Calculated properties

With CCSD(T)//ωB97X-D3(BJ), we obtain for the gas-phase dissociative ionization e⁻ + Ru(MeCp)(NH2) → Ru(MeCp)⁺ + NH2 + 2 e⁻ (remark: not checked against measurements; some of this molecule's thresholds have a large triples correction) a thermodynamic energy threshold E_thr at 0 K of 9.65 eV. With RPBE on rescaled r2SCAN geometries, we obtain for an extra O atom in amorphous W2C (mean over cells, most stable site half filled in equilibrium with ideal triplet O2 gas) (remark: not checked against measurements; a most stable site has a host atom moved to another place, and a lower one may have been missed; a learned potential made the glass) a common logarithm of the gas pressure p (bar) at 25 °C of -53.7, a common logarithm of the gas pressure p (bar) at 100 °C of -40.9 and a common logarithm of the gas pressure p (bar) at 400 °C of -18.4. Calculations on the gas-phase proton-transfer reaction Pt(CH₃O)Cl(CO)₂ + CH₃OH → Pt(CH₃O)₂(CO)₂ + HCl with ωB97X-D3(BJ) yield a singlet TS entropy with respect to the isolated reactants (step 1 of 2, 298 K, 1 bar) of -168.6 J/(mol K) and a zero-point correction to the barrier measured from the separated reactants for step 1 of 2 on the singlet pathway of 2.7 kJ mol⁻¹. With PBEsol on HSE06 geometries, we obtain for a Co-for-La substitution in hexagonal lanthanum(III) oxide (charge -2, spin 1, about C1 symmetry, nucleus: O with 1 Co at 1.91 Å and 3 La at 2.39 to 2.43 Å, 1.91 Å from the atom with the most spin, mean of 2 alike) a ¹⁷O A_iso of -1.60 MHz, an electron–nuclear dipolar coupling constant T for ¹⁷O (A∥ = A_iso + 2T) of -3.08 MHz, an oxygen-17 quadrupole coupling constant (QCC) of -2.33 MHz and a site spin magnetisation (Voronoi-cell integration) of 0.049 electrons. Calculations on the removal of one surface atom as GeCl(g) on Ge(111)–Cl (one Cl per surface Ge) after uptake of 7.2 O per nm² (in-plane supercell area: 1.25 nm2) with r2SCAN+rVV10 (remark: not checked against measurements; a rebuilt layer, which a real surface needn't reach; an upper bound) yield an E_rem, lowest value among the sites found, any ligands sourced from the surface of 5.12 eV. With optB88-vdW//rev-vdW-DF2, we obtain for the reaction Ti(N(CH3)2)2Cl2* → Ti(N(CH3)2)2Cl* + Cl* on Al-terminated γ-TiAl(110) precovered with 7.3 CH3 per nm² (periodic surface cell of 1.37 square nanometres) (remark: the same calculation in rev-vdW-DF2 missed its lab check on clean surfaces' barriers; the surface itself rearranges; the layer rearranges into a lower form than its reference; an adsorbed state may be short-lived; the barrier may be far too high, as the path may not begin at the reactant's lowest pose; counts from the reactant's rearranged layer) a forward activation barrier from the adsorbed reactant of 0.81 eV. With rev-vdW-DF2, we obtain for the band of the umbrella of CH3 bonded to three Mo (mixed with the antisymmetric deformation of CH3 bonded to three Mo; one mode per cell) at the reacting site after the step GaMe3 → GaMe2* + Me* on clean Mo(110) (slab model with a cell area of 1.1 nm²) (remark: such values missed their lab check in r2SCAN+rVV10; the product may have lower forms) a harmonic frequency of 1208 1/cm. Calculations on a Si dangling bond (three C back-bonds) near the nitrided SiO₂/4H-SiC(0001) and (000-1) interfaces (0.7 Å into the 4H-SiC from interface 1, the Si face, (0001), of 4H-SiC against nitrided SiO2, total charge 0, reaction: Si-H + HF → Si-F + H2) with r2SCAN+rVV10 + transition-state theory with a kT/h prefactor (remark: one path at one site in one model; the products have a lower arrangement; not checked against measurements) yield a zero-point-corrected log10 of the reverse reaction rate in s⁻¹ at 125 °C of -20.0 and a zero-point-corrected log10 of the reverse reaction rate in s⁻¹ at 400 °C of -6.3. Calculations on a complex of a B-for-Si substitution and interstitial Cu in low quartz (silicon dioxide) (charge state 0) with r²SCAN (remark: such values missed their lab check) yield a Si 2p binding energy shift relative to defect-free bulk in the initial-state approximation (single atom 3.7 Å from the defect centre) of -0.36 eV, a Si 2p binding energy shift relative to defect-free bulk in the initial-state approximation (single atom 4.1 Å from the defect centre) of 0.62 eV and an O 1s binding energy shift relative to defect-free bulk in the initial-state approximation (single atom 5.1 Å from the defect centre) of 0.34 eV. With r2SCAN+rVV10, we obtain for layered hexagonal (held flat) ZnS with Ca on 8.33% of the cation sites (stress-free, one quasi-random Zn44Ca4S48 cell) (remark: not checked against measurements) a relative energy (wurtzite phase = 0) of 288.7 meV per formula unit. Calculations on the reaction NiCp(NO)(g) + 2 SiH3N(CH3)2(g) → NiSi2(s) + CpH(g) + 2 CH3NCH2(g) + 7/2 H2(g) + NO(g) with CCSD(T) with measured sublimation enthalpies and rev-vdW-DF2's formation energy of the solid yield a reaction enthalpy at 298 K of 1.94 eV. With harmonic transition-state theory on rev-vdW-DF2, we obtain for H₂(ads) → 2 H(ads) on Cp-covered Ir(111) (1.2 Cp nm⁻²) (periodic surface cell of 1.61 square nanometres) (remark: this method missed its lab check on clean surfaces' barriers; the saddle is mainly another motion than the bond's breaking) a log10 of the forward rate coefficient in s⁻¹ at 200 °C of 11.0, a log10 of the forward rate coefficient in s⁻¹ at 300 °C of 11.3, a log10 of the forward rate coefficient in s⁻¹ at 400 °C of 11.5, a common logarithm of the rate constant of the back reaction in s⁻¹ per site, at 300 °C and unit coverages of 5.8 and a log10 of the reactive sticking probability at 300 °C, assuming no blocking by the layer of -1.0.